Simulation summary

Crystal	Case	Method	Remark	Result
β-Si3N4 (0001) with surface densities of 6.0 nm⁻² for NH2 and 6.0 nm⁻² for NH	Si atom (in Cl4H2NSi2; bonded to 3 Cl and Si) of the adsorbed product of the step N-Si(SiCl3)Cl2* + NH3 → N-Si(SiCl3)Cl(NH2)* + HCl (earlier: Si2Cl6 binds at N-H and loses Cl as HCl; SiCl3 = trichlorosilyl), coverage 0.67 × 10¹⁴ cm⁻²	r2SCAN ΔSCF on r2SCAN+rVV10 geometries	its lab check passed, but had no case like this; the product may have lower forms	silicon 2p3/2 ionisation energy referred to the adsorbate-free surface's vacuum level after calibration against a single measured line 106.95 eV; Si 2p3/2 BE shift from the substrate signal 2.28 eV; Si 2p3/2 initial-state shift vs. the substrate line 2.19 eV; screening component of the substrate-referenced silicon 2p3/2 binding-energy shift 0.09 eV
a-InGaZnO4 functionalized with OH at 6.9 groups/nm²	Si atom (bonded to 2 H and 2 Cl, and to O of the surface) of intact adsorbed SiH2Cl2, coverage 0.86 × 10¹⁴ cm⁻²	PBEsol ΔSCF on r2SCAN+rVV10 geometries	its lab check passed, but had no case like this; one small patch, and a learned potential made the glass; the surface is metastable, as it has a lower form; at best metastable, as a reacted form is lower	silicon 2p3/2 ionisation energy referred to the adsorbate-free surface's vacuum level after calibration against a single measured line 106.88 eV
Si(100)-(2×1):Cl with Cl–Si–Si–Cl dimers	surface Si atom (bonded to Cl and 2 Si, and to S of the adsorbate; 1.9 Å below the adsorbate-free surface's top heavy atom; one of 2 alike) beside adsorbed atomic S, coverage 0.85 × 10¹⁴ cm⁻²	PBEsol ΔSCF on r2SCAN+rVV10 geometries	its lab check passed, but had no case like this; a bond of the surface opens	silicon 2p3/2 ionisation energy referred to the adsorbate-free surface's vacuum level after calibration against a single measured line 106.18 eV; Si 2p3/2 BE shift from the substrate signal 1.17 eV
OH-terminated α-cristobalite SiO2(101) bearing 4.9 single Si–OH groups per square nanometer	Si atom (in C2H7OSi; bonded to O and 2 C, and to O of the surface) of the adsorbed product of the step O-SiMe2(NMe2)* + H2O → O-SiMe2(OH)* + HNMe2 (earlier: SiMe2(NMe2)2 binds at O-H and loses NMe2 as HNMe2), coverage 0.61 × 10¹⁴ cm⁻²	PBEsol ΔSCF on r2SCAN+rVV10 geometries	its lab check passed, but had no case like this; the product may have lower forms	silicon 2p3/2 ionisation energy referred to the adsorbate-free surface's vacuum level after calibration against a single measured line 107.14 eV; Si 2p3/2 BE shift from the substrate signal -1.26 eV
clean (001) face of TiSi2 in the C54 structure	surface Si atom (bonded to 3 Si and 4 Ti, and to C of the adsorbate; 0.1 Å above the adsorbate-free surface's top heavy atom; one of 2 alike) beside intact adsorbed C2H4, coverage 0.64 × 10¹⁴ cm⁻²	PBEsol ΔSCF on r2SCAN+rVV10 geometries	its lab check passed, but had no case like this; the thin slab distorts; the surface is metastable, as it has a lower form	Si 2p3/2 core-level binding energy relative to EF (calibrated against one experimental peak) 99.46 eV; Si 2p3/2 BE shift from the substrate signal 0.30 eV
clean CoSi2(111) with the surface stacking sequence Si/Co/Si	surface Si atom (bonded to 3 Co and 3 Si, and to Cl of the adsorbate; 0.1 Å below the adsorbate-free surface's top heavy atom) beside adsorbed atomic Cl, coverage 0.91 × 10¹⁴ cm⁻²	PBEsol ΔSCF on r2SCAN+rVV10 geometries	its lab check passed, but had no case like this	Si 2p3/2 core-level binding energy relative to EF (calibrated against one experimental peak) 99.67 eV; Si 2p3/2 BE shift from the substrate signal 0.10 eV
clean NiSi(010) (Pnma setting, b the shortest axis)	surface Si atom (bonded to 4 Ni and Si, and to Al of the adsorbate; 0.2 Å above the adsorbate-free surface's top heavy atom) beside intact adsorbed AlCl3, coverage 0.89 × 10¹⁴ cm⁻²	RPBE ΔSCF on r2SCAN+rVV10 geometries	its lab check passed, but had no case like this; the thin slab distorts; the surface is metastable, as it has a lower form	Si 2p3/2 core-level binding energy relative to EF (calibrated against one experimental peak) 99.01 eV; Si 2p3/2 BE shift from the substrate signal -0.66 eV
Ir(111) with one fcc-bound O atom per four top-layer Ir atoms (2×2 periodicity)	Si atom (in Cl3Si; bonded to 3 Cl, and to O of the surface) of reacted SiCl4 (split into Cl3Si (on Ir and O) and Cl (on Ir)), coverage 0.98 × 10¹⁴ cm⁻²	PBEsol ΔSCF on r2SCAN+rVV10 geometries	its lab check passed, but had no case like this; other products may be lower	Si 2p3/2 core-level binding energy relative to EF (calibrated against one experimental peak) 101.98 eV
RuAl(110) (clean surface)	Si atom (in C2H6FSi; bonded to F and 2 C, and to Ru of the surface) of reacted SiMe3F (split into C2H6FSi (on Ru) and CH3 (on Ru)), coverage 1.00 × 10¹⁴ cm⁻²	r2SCAN ΔSCF on r2SCAN+rVV10 geometries	its lab check passed, but had no case like this; other products may be lower	Si 2p3/2 core-level binding energy relative to EF (calibrated against one experimental peak) 100.25 eV
a-Al2O3 functionalized with OH at 7.2 groups/nm²	Si atom (bonded to 2 N and 2 C) of intact adsorbed SiMe2(NMe2)2, coverage 0.90 × 10¹⁴ cm⁻²	r2SCAN ΔSCF on r2SCAN+rVV10 geometries	its lab check passed, but had no case like this; one small patch, and a learned potential made the glass; the surface is metastable, as it has a lower form	silicon 2p3/2 ionisation energy referred to the adsorbate-free surface's vacuum level after calibration against a single measured line 106.93 eV
Ru(0001), with a quarter layer of O in hcp hollows (2×2)	Si atom (bonded to 3 Cl and Si, and to O and Ru of the surface) of intact adsorbed Si2Cl6, coverage 0.99 per nm²	r2SCAN ΔSCF on r2SCAN+rVV10 geometries	its lab check passed, but had no case like this; at best metastable, as a reacted form is lower	Si 2p3/2 core-level binding energy relative to EF (calibrated against one experimental peak) 101.39 eV
4H-SiC(0001) with a full monolayer of hydrogen atop the surface silicon atoms	surface Si atom (bonded to 3 C, and to Mo of the adsorbate; level with the adsorbate-free surface's top heavy atom) beside the adsorbed product of the step Si-H* + MoO2Cl2 → Si-MoO2Cl* + HCl, coverage 1.02 × 10¹⁴ cm⁻²	HSE06 ΔSCF on r2SCAN+rVV10 geometries	its lab check passed, but had no case like this; the product may have lower forms	silicon 2p3/2 ionisation energy referred to the adsorbate-free surface's vacuum level after calibration against a single measured line 105.41 eV; Si 2p3/2 BE shift from the substrate signal -0.23 eV
(2×1)-reconstructed Si0.5Ge0.5(100) with each dimer atom capped by a single H	surface Si atom (bonded to H and 2 Ge, and to O of the adsorbate; 0.3 Å above the adsorbate-free surface's top heavy atom) beside adsorbed atomic O, coverage 0.82 × 10¹⁴ cm⁻²	HSE06 ΔSCF on r2SCAN+rVV10 geometries	one random arrangement of the alloy; a bond of the surface opens	silicon 2p3/2 ionisation energy referred to the adsorbate-free surface's vacuum level after calibration against a single measured line 105.07 eV; Si 2p3/2 BE shift from the substrate signal 1.06 eV
bare NiAl(110)	Si atom (in Cl5Si2; bonded to 2 Cl and Si, and to Ni of the surface) of reacted Si2Cl6 (split into Cl5Si2 (on Ni) and Cl (on Al and Ni)), coverage 1.08 per nm²	PBEsol ΔSCF on r2SCAN+rVV10 geometries	its lab check passed, but had no case like this; other products may be lower	Si 2p3/2 core-level binding energy relative to EF (calibrated against one experimental peak) 101.01 eV